First-principles data

compound & space group & case & theory & result \\
\hline
cubic Ga7CoSb8 & F-43m, cubic & - & r2SCAN+rVV10 & G-modulus 28 GPa; Young's modulus of elasticity 71 GPa \\
AgAlCl4 & Cmmm & (331) surface & r2SCAN & γ_surf 0.10 J/m2 \\
trigonal CoMn2As3 (01-12) surface & P-3m1, trigonal & - & RPBE & H adsorption energy (RPBE) -0.11 eV; S adsorption energy (RPBE) -0.57 eV; hydrogen adsorption energy minus sulfur adsorption energy calculated with the RPBE functional 0.47 eV \\
tetragonal Ta3HfGe4Sb3Te & P4mm, tetragonal & - & r2SCAN & mass per unit volume 10.61 g/cm³; energy relative to competing phases 51 meV/atom; cohesion energy 4.95 eV per atom; total DOS at the Fermi energy 0.30 per eV per atom \\
trigonal Tl3AuPd & P3m1, trigonal & - & r2SCAN+rVV10 & bulk modulus B0 65 GPa \\
Lu7ScHf6N14 & R-3 & - & r2SCAN & G-modulus 177 GPa; Young's modulus of elasticity 423 GPa \\
tetragonal ThY2SiON4 & I4/mcm, tetragonal & - & r2SCAN+U ΔSCF, scaled to measurement & est. first 4f-to-5d transition energy of Ce(III) in absorption 1.66 eV \\
Cu5Al5SiO12 & Pm & - & r2SCAN+U+rVV10 & G-modulus 69 GPa; Young's modulus of elasticity 177 GPa \\